We ran scalar-relativistic ωB97M-V on a single gas-phase pair of neutral Ta and W atoms (lowest-lying state found, measured from the free-atom dissociation limit) (remark: not checked against measurements) and found that its energy relative to the separated atoms at R = 0.45 Å is 7146.8 eV, its energy relative to the separated atoms at R = 0.5 Å is 5021.5 eV, its energy relative to the separated atoms at R = 0.6 Å is 2543.3 eV, its energy relative to the separated atoms at R = 0.7 Å is 1362.4 eV, its energy relative to the separated atoms at R = 0.8 Å is 765.4 eV and its energy relative to the separated atoms at R = 0.9 Å is 441.0 eV.